Calculated properties

| compound | space group | functional | result |
|---|---|---|---|
| monoclinic MnIn<sub>2</sub>Se<sub>2</sub>S<sub>2</sub> | No. 5 | r2SCAN+rVV10 | calculated minimum direct energy gap 1.65 eV |
| C20H32O6 | C2 | r2SCAN+rVV10 | electron band mass 6.50 m₀ |